Within r²SCAN on HSE06 geometries, the H-Ca pair (H<sub>i</sub>–Ca<sub>Al</sub>) in w-AlN (charge +1, spin 1/2, about C1 symmetry, nucleus: H with 1 N at 1.03 Å, part of the defect, 4.69 Å from the atom with the most spin) is found to have an isotropic component of the ¹H hyperfine tensor of 0.60 MHz, a ¹H dipolar hyperfine coupling T (A∥ = a<sub>iso</sub> + 2T) of 0.91 MHz and an atomic spin population (Voronoi partitioning) of 0.001 electrons.